cubic Ba2ZrTiO6 in Fm-3m, no. 225, -3.6% uniaxial strain along [001] by DFT (PBEsol) → average volume per atom 13 Å³/atom
orthorhombic V2WMoS8 in Pmm2, no. 25, +1.5% biaxial strain in the (010) plane by PBE+D3(BJ) → a 3.193 Å, unit-cell edge length b 11.69 Å, cell length c 5.542 Å, volumetric mass density 5.125 g cm⁻³, mean nearest-neighbour (NN) spacing 2.367 Å, shortest Mo nearest-neighbour distance 2.395 Å
trigonal Mg3SeTe2 in P3m1, no. 156, -1% biaxial strain in the (0001) plane by CHGNet 0.3.0+D3(BJ) (machine-learned potential) → average volume per atom 30 Å³/atom
trigonal Ge2As2Te5 in P-3m1, no. 164, -3% biaxial strain in the (0001) plane by rev-vdW-DF2 → εzz (z normal to the (0001) plane) 3.514 %
tetragonal Fe2PtMn9 in P4/mmm, no. 123 by DFT (LDA) → average volume per atom 10 Å³/atom
trigonal RuZr2N3 in P-3m1, no. 164 by PET-OMAD-S (machine-learned potential) → ΔEf -1.2 eV atom⁻¹
Zn3S2Se in Imm2 by PET-OMat-S (machine-learned potential) → ΔEf -0.8 eV atom⁻¹
hexagonal close-packed Tm, -3% uniaxial strain along [11-20] by DFT (PBEsol) → average Fermi velocity 0.444 10⁵ m/s, DOS spin polarization near EF -89.01 %, largest single-site spin moment (m_max) 1.205 Bohr magnetons, uniaxial stress (tension positive) -1.106 GPa; vs observed: unstrained Tm (hexagonal, P63/mmc): ordered moment = 7 μB (for Tm, neutron diffraction)